Compound  Symmetry  System  Theory  Result  expt.
Rh2O3(II)-type Al<sub>2</sub>O<sub>3</sub>  -  Mo<sub>Al</sub> center, dopant: Mo, 12.5%  evGW0@r2SCAN  calculated largest gap near E<sub>F</sub> 4.652 eV; calculated E<sub>gap</sub> (HOMO-LUMO) 4.652 eV  undoped Al2O3 (α, corundum, R-3c): band gap 8.75 eV
Ga<sub>6</sub>AsN<sub>5</sub>  P31m, no. 157  -  PET-MAD-S 1.6 (machine-learned potential)  G<sub>Hill</sub> 88.72 GPa; polycrystalline Young's modulus (Hill) 224.1 GPa; highest Γ-point phonon frequency of the simulation cell 651.6 cm-1; E<sub>mix</sub> (ref. GaN and GaAs, both P63mc) 167.4 meV atom⁻¹; Poisson's ratio ν<sub>H</sub> in the Hill approximation 0.263; hardness (Vickers, empirical estimate) 13.40 GPa  -